Q: What does B2GP-PLYP-D3(BJ)//ωB97X-D3(BJ) give for gaseous GaH(NMe2)2 (name: bis(dimethylamido)hydridogallium)?
A: The ionisation energy (vertical) is 7.61 eV.

Task: estimate the PBEsol on rescaled r2SCAN geometries result for the bound N–vacancy pair, with the vacancy on the Al site, in cubic OsAl (Pm3̄m) (2 Al and 3 Os around N, with one Os hop giving V_Os + Os_Al) (remark: not checked against measurements; the lone vacancy reconstructs, with one Os atom moved from its own site to a site of Al).
Answer: Eb of interstitial N to the vacancy (no ZPE, Eb > 0 for attraction) 0.74 eV and N–vacancy binding energy (relative to interstitial N, positive for attraction, with r2SCAN ZPE correction) 0.73 eV

Task: estimate the transition-state theory on r2SCAN+rVV10 (no better than guessing on published processes) result for the initial uptake of MoCl5 after the inhibitor acetic acid (100 Pa; a full layer wherever it stays) on disordered RuO2 layer on Ru(0001), with 3.8 OH per nm² (a model of ruthenium's native oxide) versus amorphous SiO2 with 4.1 OH per nm² (at 10 Pa precursor) (remark: this method missed its lab check on sticking probabilities; first steps on ideal surfaces, not a film's selectivity; one patch of a glass that a learned potential made; the limits are for a further step that takes 1 s or no time; the slab has a lower form; this approach missed its lab check on selectivity; uptake on oxidised Ru is rough).
Answer: lower-bound log₁₀ uptake-rate ratio, oxidised Ru/SiO₂, at 250 °C 11.1 and upper limit of log10 of the uptake rate on oxidised Ru over that on SiO₂ at 250 °C 17.7

Q: What does RPBE + dilute-defect thermodynamics give for a native Si interstitial in tetragonal dihafnium silicide (Hf₂Si) (I4/mcm) (interstitial void site, not a split interstitial, lowest-energy configuration found) (remark: not checked against measurements)?
A: The E_f^eff (300 °C, stoichiometric) is 4.36 eV, the apparent activation energy of defect formation at 300 °C for a 0.2 at.% Hf excess is 6.78 eV and the apparent activation energy of defect formation at 300 °C for a 0.2 at.% Si excess is 2.73 eV.

Q: What does r2SCAN give for an O vacancy near the interface of amorphous Al2O3 on amorphous InGa3Zn2O8 (0.4 Å into the amorphous Al2O3 from interface 2, total charge 0, reaction: among the atoms of the O vacancy + H2, a step that breaks Ga-H, Zn-O, Zn-O, O-Al and O-H and forms Ga-H, Zn-O, Zn-O, O-Al, Al-H, Al-O and Al-H) (remark: one path at one site in one model; a more direct path may be much lower; only H's modes are counted, with one too many at the saddle; not checked against measurements)?
A: The ΔZPE of the forward barrier for H is -0.116 eV, the ZPE correction to Ea,fwd with D in place of H is -0.082 eV, the ΔZPE‡_rev (H) is -0.039 eV, the ΔZPE‡_rev (D) is -0.027 eV, the zero-point vibrational energy (ZPVE) correction to the energy of reaction, with H is -0.077 eV and the zero-point vibrational energy (ZPVE) correction to the energy of reaction, deuterium case is -0.054 eV.

Task: estimate the transition-state theory on rev-vdW-DF2//r2SCAN+rVV10 result for the reaction O-[C5H15N2Si]* + MoCl5 → O-MoCl4* + [C5H15N2Si]Cl at a full inhibitor layer of tris(dimethylamino)(methyl)silane (bound by SiMe(NMe2)3 + H* → SiC5H15N2* + C2H7N; 1.4 per nm²), less one molecule per cell, on amorphous SiO₂ with 4.1 OH/nm² (1.45 nm² supercell, gas pressure 10 Pa) (remark: not checked against measurements; one patch of a glass that a learned potential made; the slab has a lower form; with estimated vibrations).
Answer: log10(r_net / s⁻¹) per site at 250 °C, competing reactions neglected -19.4, log10(r_net / s⁻¹) per site at 400 °C, competing reactions neglected -15.4 and log10(r_net / s⁻¹) per site at 550 °C, competing reactions neglected -12.8

Task: estimate the RPBE result for diffusion of the Sc self-interstitial along the coincidence interface of Al3Sc(111) with O-terminated α-quartz SiO2(0001) (matched at 3:4 surface cells, rotated by 30°, SiO2 strained by 1.7% and 1.7%) (remark: the same calculation in r2SCAN missed its lab check; an idealized interface; metastable, as the host can rebuild around the defect; the defect's lowest form includes an antisite, and might come apart; a lower structure may exist).
Answer: segregation energy referenced to the identical defect in bulk Al₃Sc (negative values favor segregation) -3.75 eV

Q: What does r2SCAN give for an isolated 0.18 nm thick (111) slab of cubic molybdenum (Mo) (Im3̄m) (2 ML thick) (remark: not checked against measurements; magnetic here, unlike the bulk, perhaps spuriously)?
A: The formation energy per atom relative to the parent bulk crystal at 0 K is 3.376 eV atom⁻¹ and the excess energy normalized by the nominal surface area at 0 K is 3.14 J m-2.

Q: What does r2SCAN give for the H–Mg complex (Hᵢ–Mg_Al) in alpha-aluminum oxide (minimum-energy configuration at every charge state) (remark: one charge would lose its carrier to a band; not checked against measurements)?
A: The charge-state transition level (+2/0) referenced to the VBM is -0.22 eV, the pressure coefficient of ε(+2/0) − EV is -11 meV/GPa and the pressure coefficient of the depth of the (+2/0) charge transition level below the conduction band edge is 60 meV/GPa.

Q: What does rev-vdW-DF2 give for H adatom layer on the (101̄1) face of ruthenium (periodic surface cell of 0.93 square nanometres)?
A: The work function Φ at 1.1 nm⁻² is 5.21 eV, the mean Bader charge per adsorbate at 1.1 per nm² is -0.26 e, the work function Φ at 4.3 nm⁻² is 5.23 eV, the mean Bader charge per adsorbate at 4.3 per nm² is -0.26 e, the work function Φ at 7.6 nm⁻² is 5.23 eV and the mean Bader charge per adsorbate at 7.6 per nm² is -0.24 e.

Task: estimate the rev-vdW-DF2 result for the reaction TaBr5(g) + 7/3 [AlI3]2(g) + 7 H2(g) → Al3Ta(s) + 5/3 AlBr3(g) + 14 HI(g) (remark: this method missed its lab check, putting depositions too far uphill).
Answer: reaction energy without zero-point or thermal corrections 12.69 eV, ΔrG at 200 °C, pi = 1 bar for every gas 8.36 eV, ΔrG at 300 °C, pi = 1 bar for every gas 7.57 eV and ΔrG at 400 °C, pi = 1 bar for every gas 6.79 eV

Task: estimate the r2SCAN + T-matrix and Boltzmann transport result for a Ga substitutional on Ge in rutile germania (P4₂/mnm) (q = -1, w/o free-carrier scattering, directional avg.) (remark: this method missed its lab check on dopants that give free carriers; the defect's scattering is probably a little low).
Answer: defect density threshold for 10% suppression of κph at T = 300 K 3.2e+20 cm⁻³